First-principles data

Task: estimate the r²SCAN+rVV10 result for a (130)-oriented surface of orthorhombic Ti₃SiO in Cmcm.
Answer: E_surf 1.82 J/m2

Q: What does r2SCAN meta-GGA give for a (221)-oriented surface of orthorhombic La₃SbO₇ in Cmcm?
A: The E_surf is 1.29 J/m2.

Q: What does HSE06 with spin-orbit coupling where it matters, at 300 K give for Cd2TeSe in P-4m2 (carriers: electrons)?
A: The conduction-band DOS effective mass from HSE06 is 0.10 m_e.

Task: estimate the r2SCAN meta-GGA result for a (100)-oriented surface of orthorhombic zinc titanium nitride in Pna2₁.
Answer: depth of the conduction band minimum below the vacuum level in semilocal DFT 2.10 eV and depth of the valence band maximum below the vacuum level in semilocal DFT 4.79 eV

Task: estimate the RPBE result for a (110)-oriented surface of orthorhombic VRuP₂ in Pmc2₁.
Answer: E_ads(H) from RPBE -0.342 eV

Task: estimate the r2SCAN meta-GGA result for orthorhombic Sc₅Sb₄Te in Immm.
Answer: ΔEf -1.18 eV atom⁻¹

Q: What does HSE06 hybrid DFT give for orthorhombic CdMnSnO₄ in Imma?
A: The magnetic moment per atom is 0.00 μ_B/atom.

Task: estimate the r2SCAN meta-GGA result for Pb5Hf2Ti3O15 in Pmm2.
Answer: magnetic moment per atom 0.00 μ_B/atom

Q: What does r2SCAN meta-GGA give for tetragonal Hf₄PdAg in P4/mmm?
A: The magnetic moment per atom is 0.00 μ_B/atom.

Q: What does r²SCAN+rVV10 give for rhombohedral BaSr₃Ti₄O₁₂ in R3m?
A: The cell volume per atom is 12.1 Å^3/atom.

Task: estimate the r2SCAN meta-GGA result for rhombohedral Ca₃ScCrO₆ in R-3c.
Answer: bulk modulus B 132 GPa

Q: What does r2SCAN meta-GGA give for the (110) surface of LaY2Ge4 in Immm?
A: The E_surf is 0.88 J/m2.

Task: estimate the r2SCAN meta-GGA result for interstitial P in MgZr2N in R-3m.
Answer: binding energy of a single interstitial P atom 1.73 eV, lattice volume expansion due to a single phosphorus interstitial 5.6 Å³ and change in total magnetization of the cell upon insertion of one P atom 0.00 Bohr magnetons

Q: What does the study of adsorption in HSE06 (starting from r²SCAN's structures) give for a (100)-oriented surface of zircon (ZrSiO₄)?
A: The H₂O adsorption energy (HSE06) is -0.89 eV.

Task: estimate the r²SCAN+rVV10 result for a (010)-oriented surface of orthorhombic MgHg₂Se₃ in Imm2.
Answer: valence band maximum below the vacuum level 6.05 eV

Task: estimate the r²SCAN+rVV10 result for hexagonal titanium monoselenide in P-6m2.
Answer: density 6.22 g/cc, cohesive energy 5.13 eV atom⁻¹ and density of states at the Fermi level 0.167 per eV per atom

Task: estimate the r2SCAN meta-GGA result for a (331)-oriented surface of cubic lanthanum stannate in Fd-3m (remark: may be polar).
Answer: E_surf 1.42 J/m2

Q: What does the study of adsorption in HSE06 (starting from r²SCAN+rVV10's structures) give for a (11-20)-oriented surface of trigonal Y₃Cu₂Ga in P-3m1?
A: The H adsorption energy (HSE06) is -0.992 eV.

Q: What does r2SCAN meta-GGA give for a (100)-oriented surface of triclinic rubidium pyroselenite in P1?
A: The E_surf is 0.14 J/m2.

Q: What does r2SCAN meta-GGA give for a neutral vacant O site in rhombohedral Ba₂Nb₁₅O₃₂ in R-3 (O-rich)?
A: The defect formation enthalpy ΔHf is 5.07 eV.

Task: estimate the r2SCAN meta-GGA result for a (310)-oriented surface of tetragonal AgAl₂ in I4/mcm.
Answer: workfunction 4.18 eV

Q: What does r2SCAN meta-GGA give for the (0001) surface of NbMn2 in P63/mmc?
A: The E_surf is 2.60 J/m2.

Task: estimate the r2SCAN meta-GGA result for the (114) surface of ThMgPb in I4/mmm.
Answer: workfunction 3.41 eV

Q: What does r2SCAN meta-GGA give for a (011)-oriented surface of orthorhombic Y₂Ni₂Cu in Immm (NM calculation)?
A: The E_surf is 1.34 J/m2.

Q: What does r²SCAN+U+rVV10 give for orthorhombic CoMoTeO₆ in P2₁2₁2?
A: The exfoliation energy (E_exf) is 34.2 meV/Å².

Task: estimate the r²SCAN, against HSE06's band edges result for interstitial H in CuHg2BSe4 in I-4.
Answer: depth of the donor charge transition level from the CBM 0.03 eV, depth ΔE of the deepest defect level from the closer of Ec and Ev 0.03 eV, acceptor ionisation energy (EA − EV) 0.68 eV and defect formation energy of interstitial hydrogen in the +1 charge state for EF at the top of the valence band 0.85 eV

Q: What does r2SCAN meta-GGA give for orthorhombic CaRh₂Sn₄ in Pnma?
A: The cell volume per atom is 21.1 Å^3/atom.

Task: estimate the r2SCAN meta-GGA result for cubic Hf₆Cu₇Zn₁₆ in Fm-3m.
Answer: density 10.04 g/cc, formation energy with respect to competing phases -19 meV per atom, cohesive energy 3.31 eV atom⁻¹ and density of states at the Fermi level 0.46 per eV per atom

Q: What does the study of a defect (r²SCAN, against HSE06's band edges) give for H in an interstitial position in tetragonal Hf₇ZrO₁₆ in I-4m2?
A: The defect formation energy for a midgap Fermi level, minimized over the allowed atomic chemical potentials is 1.33 eV.

Task: estimate the r²SCAN+rVV10 result for rhombohedral BiHgO₃ in R-3c.
Answer: magnetic moment per atom 0.00 μ_B/atom

Task: estimate the r²SCAN+rVV10 result for a (114)-oriented surface of tetragonal AuSn₅Se₄ in I4/mmm.
Answer: workfunction 3.95 eV

Task: estimate the r2SCAN meta-GGA result for a (100)-oriented surface of cubic Eu₃HgO in Pm-3m.
Answer: E_surf 0.60 J/m2